First-principles data

Crystal & Space group & Functional & Volume-normalized absorption cross section of a small nanosphere in water (400–700 nm) [μm²/μm³] & Volume-normalized absorption cross section of a small nanosphere in water (700–1350 nm) [μm²/μm³] \\
\hline
PdAl$_{3}$ & #62 & DFT (r2SCAN) & 11 & 5.3 \\
Ga$_{8}$Al & #139 & DFT (r2SCAN) & 2.1 & 0.46 \\
MnCuAu2 & Fm-3m & DFT (r2SCAN) & 19 & 3.5 \\
Sr$_{2}$PdPt$_{4}$Si$_{3}$ & #115 & DFT (r2SCAN) & 24 & 6.3 \\